First-principles data

CdZnHg2Se3Te in Cm / DFT-LDA (remark: doubtful: it includes the strain energy of another functional's geometry) / E<sub>mix</sub> (ref. CdHg<sub>3</sub>Se<sub>3</sub>Te and CdZn<sub>3</sub>Se<sub>3</sub>Te, both R3m): 3.982 meV per atom